Simulation summary

compound  symmetry  case  method  result
beta-TiBr₃  P6₃/mcm, no. 193  ε_biax = +2.4% in the (0001) plane  LDA  max. atomic spin moment ms 0.138 Bohr magnetons; strain energy per atom 4.554 meV atom⁻¹; average of the two in-plane principal stresses (tension taken as positive) 1.102 GPa
triclinic Li₁₄Fe₂O₉  P1, no. 1  -  PBE+U  max. atomic spin moment ms 3.630 Bohr magnetons